Calculated properties

r2SCAN on HSE06 geometries gives As_N-H_i in wurtzite GaN (charge 0, spin 1/2, about Cs symmetry, nucleus: N with 1 H at 1.06 Å and 3 Ga at 1.90 Å, 2.87 Å from the atom with the most spin) (remark: this charge is never the stable one; in a test radical the isotropic part was over 25% off the all-electron value) an isotropic ¹⁴N hyperfine coupling a of 60.1 MHz and an axial ¹⁴N hyperfine coupling b (A∥ = a + 2b) of 8.95 MHz.

RPBE//rev-vdW-DF2 gives the reaction Ni(tmeda)Cl2* → Ni(tmeda)Cl* + Cl* on Al/Ni-terminated NiAl(110) precovered with 3.0 CH3CH(CH2)CH3 per nm² (1.64 nm² cell, tmeda: tetramethylethylenediamine) (remark: the barrier may be far too high, as the path may not begin at the reactant's lowest pose; may be bound too weakly, as this method favours another spin; the reactant is unbound in this method, so this means little) an activation barrier from the adsorbed reactant of 1.70 eV.

optB88-vdW//rev-vdW-DF2 gives the dissociation of surface-bound SiH2N(C(CH3)(NCH3))(CH3) into surface-bound SiHN(C(CH3)(NCH3))(CH3) and H on Ni/Si-terminated NiSi(010) (axes b < a < c) (remark: not checked against measurements) a reaction energy (each species adsorbed separately) of -0.29 eV.

DD-r2SCAN + one-dimensional multiphonon theory with HSE06 coupling predicts that the Zn_Hf defect in HfSiO4 (space group I41/amd) (net spin moment: 0 μB for charge 0, 1 μB for charge -1, metastable defect configuration for charge -1) (remark: a lower electronic state was found; one charge is never the lowest (negative U); one vibration describes it poorly; other routes probably dominate; such values missed their lab check badly, and real capture can be far faster) has a direct multiphonon capture cross-section at 300 K (hole capture at charge -1) of 1.7e-19 cm².

ωB97M-V//r2SCAN+rVV10 gives SiH2Cl2 on the clean zb-ZnS(110) surface (molecular adsorbate, areal density 0.82 nm⁻²) (remark: the same calculation in r2SCAN+rVV10 missed its lab check) an adsorption energy (negative if bound) of -0.67 eV.

RPBE at r2SCAN's lattice gives B_Ga-H_i in cubic GaAs (charge -1, C3v symmetry, local vibrational mode: the 2nd highest of 4, a bend or wag of H across its bond to B, 2-fold degenerate) a harmonic wavenumber (64-site cell, one k-point) of 973 cm-1.

rev-vdW-DF2 gives CH2CH2OH/Ru(0001) precovered with p-cymene at a density of 0.6 nm⁻² (1.59 nm² cell, cymene: p-cymene) a net Bader charge on the adsorbate of -0.27 e, a work function change on adsorption of -0.29 eV and a highest harmonic wavenumber of the adsorbate of 3515 cm-1.

LAK on r2SCAN geometries predicts that a Zn atom (bonded to 4 O; to 5 O without the defect; 2.26 Å from the defect) at interstitial H (charge -1; as a hydroxyl; nearest metals Zn at 2.3 Å, In at 2.5 Å, Ga at 2.8 Å, In at 3.0 Å and Zn at 3.2 Å) in amorphous In-Ga-Zn oxide (In:Ga:Zn = 5:1:6) (remark: such values missed their lab check; a learned potential made the glass; it may ionize in a larger cell; metals trap two of the electrons, and in HSE06 such forms are almost never as stable as charge +1; includes a lasting rearrangement of the glass) has a quadrupole coupling C_Q of ⁶⁷Zn of 26.0 MHz.

hybrid DFT (HSE06) predicts that the Ni_Zr defect in baddeleyite (ZrO2) (charge +2, spin 1, about C1 symmetry, nucleus: Zr with 7 O at 2.03 to 2.38 Å, 2.38 Å from the atom with the most spin) (remark: hardly checked against measurements for such a metal; a lower, rearranged state exists; the isotropic part is numerically unsure by about 3 MHz; the isotropic part lacks core polarization) has a principal ⁹¹Zr hyperfine value (smallest in size) of 7.65 MHz, a principal ⁹¹Zr hyperfine value (middle in size) of 8.67 MHz and a principal ⁹¹Zr hyperfine value (largest in size) of 9.23 MHz.

RPBE//rev-vdW-DF2 predicts that the reaction RuCp2* + H* → Ru(Cp)* + CpH* on Al-terminated RuAl(100) precovered with 16.1 H per nm² (surface cell area 1.61 nm²) (remark: the layer rearranges into a higher form than its reference, and a lower one may exist; DFT didn't follow the whole path) has an activation barrier from the separately adsorbed reactants of 1.83 eV.

LAK on r2SCAN geometries predicts that the P-4m2 phase of GaAlAs2 with zinc substituted for 6.25% of its aluminum atoms (6.8×10²⁰ dopants per cm³) (chemically ordered alloy, periodic neutral impurities, r2SCAN lattice of the undoped host, spin-orbit coupling neglected) (remark: the same calculation in HSE06 missed its lab check) has a rise of the absorption edge of 0.141 eV, an optical effective mass of the holes of 0.506 m_e and a unscreened plasma energy of 1.36 eV.

DD-r2SCAN gives Ge_Si-Si_i in c-Si (net spin moment: 1 μB for charge +1, 0 μB for charge 0, metastable defect configuration for charge 0) (remark: one charge is never the lowest (negative U); it has rearranged away from the named sites; one vibration describes it poorly; from an extrapolated curve; such barriers missed their lab check, and real ones can be far lower) a classical capture barrier from the configuration-coordinate curves (electron capture at charge +1) of 0.19 eV and a classical capture barrier from the configuration-coordinate curves (hole capture at charge 0) of 0.04 eV.

LAK on r2SCAN+rVV10 geometries gives 2H-WSe2 (P63/mmc) with Te on 1% of the Se sites (3.2×10²⁰ cm⁻³) (bulk layered crystal, periodic array of neutral dopants, at the undoped r2SCAN+rVV10 lattice, no spin-orbit coupling) (remark: not checked against measurements) a shift of the valence band edge on doping (aligned at the host's cores) of 0.000 eV, a spectral weight kept by the valence band edge of 100 %, a share of the valence band edge on Te of 0.3 %, a shift of the conduction band edge on doping (aligned at the host's cores) of -0.007 eV, a spectral weight kept by the conduction band edge of 99 % and a share of the conduction band edge on Te of 0.5 %.

LAK on r2SCAN geometries predicts that an O atom (bonded to 3 Ga at 1.84 to 2.22 Å) in amorphous gallium-zinc oxide (2:1 Ga:Zn) (melt-quench model no. 3, without defects) (remark: such values missed their lab check; a learned potential made the glass) has a quadrupole coupling C_Q of ¹⁷O of 5.36 MHz.

rev-vdW-DF2 predicts that the band of the O-H stretch of weakly hydrogen-bonded OH bonded to Si (2 modes per cell) at the reacting site before the step O-H* + O-MoOCl3* → (O)2MoOCl2* + HCl (earlier: MoOCl4 binds at O-H and loses Cl as HCl) on amorphous SiO2 with 4.1 OH per nm² (1.5 nm² cell) (remark: such values missed their lab check in r2SCAN+rVV10; one small patch, and a learned potential made the glass) has a harmonic wavenumber (intensity-weighted mean) of 3606 cm-1.

hybrid DFT (HSE06) predicts that Hf_Al-Si_Al in corundum (Al2O3) (charge +1, spin 1/2, about C3 symmetry, nucleus: Al with 6 O at 1.80 to 2.10 Å, 2.94 Å from the atom with the most spin, mean of 3 alike) (remark: this charge is never the stable one; the isotropic part lacks core polarization) has an isotropic ²⁷Al hyperfine coupling a of -3.02 MHz and an axial ²⁷Al hyperfine coupling b (A∥ = a + 2b) of 0.58 MHz.

PBEsol on HSE06 geometries predicts that the Ru_Si defect in 4H-SiC (space group P63mc) (4H polytype, charge -1, spin 1/2, on the hexagonal site of Si, about Cs symmetry, nucleus: C with 4 Si at 1.88 to 1.90 Å, 4.77 Å from the atom with the most spin) has an isotropic ¹³C hyperfine coupling a of 12.9 MHz, an axial ¹³C hyperfine coupling b (A∥ = a + 2b) of 1.07 MHz and a net spin on the atom (in its Voronoi cell) of 0.012 electrons.

DFT (r2SCAN) predicts that a suspended 0.81 nm diameter [110]-oriented nanowire of Mo3Al (space group Pm-3n) (24-atom Al6Mo18 repeat unit) (remark: not checked against measurements; magnetic here, unlike the bulk, perhaps spuriously) has an excess energy over the bulk crystal (0 K) of 1.435 eV/atom and an excess energy per nominal surface area (0 K) of 3.08 J/m².

LAK on r2SCAN geometries gives an O atom (bonded to 3 In and 1 Ga at 1.88 to 2.33 Å) in amorphous indium-gallium oxide (3:1 In:Ga) (melt-quench model no. 7, without defects) (remark: such values missed their lab check; a learned potential made the glass) a quadrupole coupling C_Q of ¹⁷O of 2.63 MHz.

PBEsol on r2SCAN geometries predicts that the Ca_Ta defect in Ta4N5 (space group I4/m) (remark: not checked against measurements) has a solution energy (against bulk Ca and bulk Ta) of 0.96 eV.

r2SCAN ΔSCF on r2SCAN+rVV10 geometries gives an F atom (bonded to Mo, and to Zn of the surface; one of 3 alike) of intact adsorbed MoF6 on bare (10-10) facet of hexagonal wurtzite ZnO (surface concentration Γ = 0.75 nm⁻²) (remark: its lab check passed, but had no case like this; at best metastable, as a reacted form is lower; a bond of the surface opens) a core-level F 1s binding energy (from the vacuum level of the adsorbate-free surface, calibrated to one measured line) of 689.76 eV.

TASK predicts that an interstitial H atom near the interface of Al2O3 with In0.5Ga0.5As(110) (8.0 Å into the In0.5Ga0.5As from interface 2, the lower (110) face of In0.5Ga0.5As against Al2O3, bonded to 1 As at charge +1, bonded to 1 Ga at charge -1) (remark: one site in one model; one charge is only metastable; the same calculation in HSE06 missed its lab check) has a transition level above valence band of In0.5Ga0.5As (+1/0) of 1.05 eV.

r2SCAN+rVV10 gives polar orthorhombic (Pca21) HfO2 with Sc on 6.25% of the cation sites and W on 3.12% of the cation sites (stress-free, one quasi-random Hf29Sc2WO64 cell, uniform polarization reversal with the polar and spacer layers swapping roles) (remark: this method missed its lab check; another path to the same state is lower; real films switch at far lower fields) an intrinsic coercive field from the path's steepest slope (forward) of 14.5 MV/cm and an intrinsic coercive field from the path's steepest slope (backward) of 14.9 MV/cm.

harmonic transition-state theory on RPBE//rev-vdW-DF2 gives the reaction HCHO* → CH2* + O* on Mo(110) precovered with 2.3 acac per nm² (1.75 nm² cell, acac: acetylacetonate) (remark: the layer has a lower arrangement that the search missed; any barrier to entering the layer is left out) a log10 of the reaction probability per collision from the gas (300 °C, if the layer doesn't block it) of -2.3.